* Hf2GeN(10-12) surface (P63/mmc): DFT-r2SCAN surface energy per unit area 1.77 J/m²
* AlW2Si3(1 0 2) surface (P4mm): DFT-r2SCAN surface energy per unit area 2.41 J/m²
* Sn2Rb2Te3 (C2/c): r²SCAN+rVV10 enthalpy of formation -0.70 eV atom⁻¹
* KGdSiS4 (P21/m): DFT-r2SCAN enthalpy of formation -1.63 eV atom⁻¹
* AlRaF5 (P212121): DFT-r2SCAN enthalpy of formation -4.05 eV atom⁻¹
* AgCu4Er (F-43m): DFT-r2SCAN (remark: +2.04 eV on another face) E_ads(H) − E_ads(S) (r2SCAN) 2.35 eV
* Ge4TeSe3 (Pmn21): DD-RSH-CAM with spin-orbit coupling computed band gap 0.64 eV
* TiZr3N4(01-18) surface (R-3m): RPBE RPBE E_ads(H2O, molecular) -0.37 eV
* KZnAs (P63/mmc): DFT-HSE06 computed smallest valence-to-conduction band separation at the same k-point 1.16 eV, computed energy gap including spin-orbit interaction 1.07 eV
* LiGeTe2 (P-1): r²SCAN+rVV10 shear modulus μ 14 GPa, Young's modulus 34 GPa
* Ba3B2N4 (P212121): r²SCAN+rVV10 enthalpy of formation -1.27 eV atom⁻¹
* PtSeS (P3m1): r²SCAN+rVV10 bulk modulus K 49 GPa
* Sn2OF2 (C2/m): r²SCAN+rVV10 shear modulus μ 16 GPa, Young's modulus 39 GPa
* Pt5Ge (C2/m): DFT-r2SCAN magnetic moment per atom 0.00 Bohr magnetons per atom
* SnMgCu2Te4 (I-42m), P_i defect: the study of a defect (r²SCAN+rVV10, against HSE06's band edges) defect formation energy E_f (EF at midgap, most favorable chemical potentials) 2.38 eV, interstitial E_f at EF = Eg/2 (elemental chemical potential) 2.19 eV
* LaSe2S (Cmcm): r²SCAN+D4 magnetic moment per atom 0.00 Bohr magnetons per atom